Computed values

r²SCAN gives the Ac$_{5}$As$_{4}$In(010) surface in Cmcm (remark: on the Ac side of (010), next to Ac and In) a final-state energy for H$_{2}$ dissociation onto adjacent sites (r2SCAN) of -0.10 eV.
r²SCAN gives the (111) surface of Na6Bi2O in C2/c (remark: on (111), next to Na and O) a final-state energy for H$_{2}$ dissociation onto adjacent sites (r2SCAN) of -0.63 eV.
r²SCAN gives the beryllium monosulfide(010) surface in Cc (remark: on (010), next to Be and S) a final-state energy for H$_{2}$ dissociation onto adjacent sites (r2SCAN) of -0.14 eV.
r²SCAN predicts that the Ba$_{5}$O$_{15}$W$_{4}$(0001) surface in P$\bar{3}$m1 (remark: on (0001), next to O) has a final-state energy for H$_{2}$ dissociation onto adjacent sites (r2SCAN) of 2.08 eV.
r²SCAN predicts that the CMo$_{2}$Si$_{2}$Sr(001) surface in P4/mmm (remark: on (001), next to Si) has a final-state energy for H$_{2}$ dissociation onto adjacent sites (r2SCAN) of -1.31 eV.
r²SCAN gives the AlCu$_{2}$Ni(111) surface in P4/mmm (remark: on (111), next to Cu and Ni) a final-state energy for H$_{2}$ dissociation onto adjacent sites (r2SCAN) of -1.01 eV.
r²SCAN predicts that the PtTe$_{16}$Zn$_{15}$(110) surface in I$\bar{4}$2m (remark: on the Zn3PtTe4 side of (110), next to Pt) has a final-state energy for H$_{2}$ dissociation onto adjacent sites (r2SCAN) of -0.51 eV.
r²SCAN gives the (101) surface of Rh2SnTe in Pmn21 (remark: on the Te side of (101), next to Rh) a final-state energy for H$_{2}$ dissociation onto adjacent sites (r2SCAN) of -0.38 eV.
r²SCAN predicts that the AlCoNiSi$_{2}$(01$\bar{1}$1) surface in P3m1 (remark: on the Si side of (01−11), next to Co and Si) has a final-state energy for H$_{2}$ dissociation onto adjacent sites (r2SCAN) of -0.15 eV.
r²SCAN gives the O$_{3}$Pb$_{2}$Ra$_{3}$(001) surface in P4/nmm (remark: on the first side of (001), next to O and Ra) a final-state energy for H$_{2}$ dissociation onto adjacent sites (r2SCAN) of -0.16 eV.
r²SCAN gives the As$_{7}$MoRe$_{2}$(112) surface in I4/mmm (remark: on (112), next to Mo) a final-state energy for H$_{2}$ dissociation onto adjacent sites (r2SCAN) of -0.36 eV.
r²SCAN predicts that the BaMnO$_{2}$(01$\bar{1}$2) surface in P3$_{1}$21 (remark: on (01−12), next to Mn and O) has a final-state energy for H$_{2}$ dissociation onto adjacent sites (r2SCAN) of -0.54 eV.
r²SCAN gives the BeBr$_{12}$Ta$_{2}$Zr$_{4}$(010) surface in P$\bar{1}$ (remark: on (010), next to Ta and Zr) a final-state energy for H$_{2}$ dissociation onto adjacent sites (r2SCAN) of -0.67 eV.
r²SCAN gives the Cu$_{7}$GaNi$_{4}$(0001) surface in P6$_{3}$ (remark: on the NiCuGa side of (0001), next to Cu and Ni) a final-state energy for H$_{2}$ dissociation onto adjacent sites (r2SCAN) of -0.40 eV.
r²SCAN predicts that the BiLuO$_{2}$(01$\bar{1}$2) surface in R$\bar{3}$m (remark: on (01−12), next to Bi, Lu and O) has a final-state energy for H$_{2}$ dissociation onto adjacent sites (r2SCAN) of 0.18 eV.
r²SCAN gives the C$_{31}$Zr$_{32}$(100) surface in Pm$\bar{3}$m (remark: on the Zr8C7 side of (100), next to Zr) a final-state energy for H$_{2}$ dissociation onto adjacent sites (r2SCAN) of -1.43 eV.